According to HSE06, Sn3Si13 (R3m) has a calculated smallest direct gap of 0.876 eV. According to PBEsol, monoclinic As$_{4}$Ga$_{2}$Sr$_{3}$ (C2/c, monoclinic) ((100) plane strained biaxially by -1.6%) has a calculated smallest direct gap of 0.773 eV. At the evGW0@r²SCAN level, rhombohedral BrClCsNaO$_{8}$ (R3m, rhombohedral) shows a calculated energy band gap of 8.41 eV. According to r2SCAN, AgAu3Bi4O8 (R-3m) has an E$_{form}$ of -0.74 eV atom⁻¹. According to r2SCAN, monoclinic PdRb$_{2}$SSe (Cm, monoclinic) has an E$_{form}$ of -1.05 eV atom⁻¹. At the r²SCAN+rVV10 level, TiZrVTe6 (Cm) (-0.8% biaxial strain in the (001) plane) shows a net magnetization of 0.20 μ_B/atom. According to PBEsol, cubic AuCaGaLa (P$\bar{4}$3m, cubic) (remark: doubtful) has a ΔE vs. F$\bar{4}$3m order of 31.17 meV/atom. At the HSE06 level, tetragonal BeCd$_{3}$Te$_{4}$ (I$\bar{4}$2m, tetragonal) (applied [100]–[001] shear of +3.38%) shows a calculated smallest direct gap of 1.924 eV, a strain energy E$_{s}$ of 2.869 meV/atom and a τ of 0.858 GPa. At the PBEsol+D3(BJ) level, a sheet of InSe (-0.8% uniaxial strain along a shortest lattice vector) shows a strain energy E$_{s}$ of 0.509 meV/atom and a 2D uniaxial stress σ (positive in tension) of -0.434 N/m. At the PBEsol level, rhombohedral Co$_{4}$Ge$_{2}$Ni (R$\bar{3}$m, rhombohedral) ((0001) plane strained biaxially by -0.75%) shows a volume of 11.6 Å³ per atom. At the PBEsol level, fergusonite LuNbO$_{4}$ (remark: doubtful) shows an electron effective mass m* of 1.54 m₀. According to HLE17, tetragonal Au$_{3}$Cu$_{4}$Si (P4/mmm, tetragonal) (under an applied pressure of 9 GPa) has a calculated energy band gap of 0.00 eV. At the AM05 level, cubic Fe$_{4}$GaIn$_{3}$Ir$_{8}$ (Pm$\bar{3}$m, cubic) (lattice parameters set to Fe$_{4}$Co$_{8}$In$_{3}$Ga values) shows a net magnetization of 1.00 μ_B/atom. According to PET-OMat-S (machine-learned potential), Sb2CuTe4 (P3m1) (remark: doubtful: it includes the strain energy of another functional's geometry) has an E$_{form}$ of 0.05 eV atom⁻¹. At the r2SCAN level, orthorhombic Pb$_{3}$S$_{4}$Sn (Cmmm, orthorhombic) shows a bulk elastic modulus of 58 GPa. According to HSE06, φ-AgIn$_{2}$ (under uniaxial strain of +0.5% in the [110] direction) (remark: doubtful: the k-mesh, or the interpolation on it, may be too coarse) has a strain energy E$_{s}$ of 0.046 meV/atom and a uniaxial stress (tension positive) of -0.019 GPa.